## Fe₂BC (space group #187), at the lattice parameters of Ru₂BC
EV93 results
magnetic moment per atom: 0.4 Bohr magnetons per atom